formula, case, method, remark, quadrupole coupling C_Q of ¹⁷O [MHz]
amorphous InGaZnO4, "O atom (bonded to 2 In, 1 Ga and 1 Zn at 1.84 to 2.35 Å), defect-free, quenched sample 7", LAK on r2SCAN geometries, such values missed their lab check; a learned potential made the glass, -2.44